Calculated properties

Compound & Space group & Case & Theory & Remark & Result & observed \\
\hline
Ga2TeSe & P63mc & -0.8% biaxial strain in the (0001) plane & PET-OMat-S+D3(BJ) (machine-learned potential) & - & volume 27 Å³/atom & - \\
ZrS & P4/nmm, tetragonal & -1% uniaxial strain along [100] & HSE06 & - & calculated band gap 0.0 eV & unstrained ZrS (NaCl type, Fm-3m): band gap = 0 eV (a metal, no gap) \\
Ga₂CuSc & Cmcm, orthorhombic & - & PET-MAD-S 1.6 (machine-learned potential) & - & energy of formation -0.5 eV/atom & - \\
Al3P2As & C2/c & - & PET-MAD-S 1.6 (machine-learned potential) & - & shear modulus (Hill average) 60.47 GPa; Young's modulus (Hill average) 150.1 GPa; highest zone-centre vibration of the computed cell 351.7 cm⁻¹; energy relative to the Immm order -0.135 meV/atom; Poisson's ratio (Hill average) 0.241; longitudinal speed of sound in a polycrystal 7.043 km/s & - \\
CsSbTe₂ & R3m, rhombohedral & +1.2% shear strain between [0001] and [11-20] & TASK & - & mean electron mass 0.20 m_e & - \\
CuIrTi₂Hf₂ & P4/mmm, tetragonal & - & HSE06 & - & density of states within about 0.2 eV of the Fermi level 0.361 states/eV per atom & - \\
hexagonal SnMn₃ & P6₃/mmc, hexagonal & - & AM05 & doubtful: it includes the strain energy of another functional's geometry & energy of formation 0.3 eV/atom & - \\
ScSb₃Se₄Te₂ & Cm, monoclinic & - & mTASK & - & hole mass (harmonic mean over directions) 0.666 m_e & - \\
HgMg3S2Te2 & R3m & - & MACE-MPA-0 (machine-learned potential) & - & bulk modulus 42 GPa & - \\
CuPt₄Ir₃ & P4/mmm, tetragonal & - & PBEsol & - & volume 14 Å³/atom & - \\
PuRbCO₅ & P6₃/mmc, hexagonal & - & r2SCAN & doubtful & mean electron mass 8.34 m_e & - \\
Na2BaMnP2O8 & P-3m1 & - & r2SCAN & - & largest spin moment on one atom 4.567 μB & - \\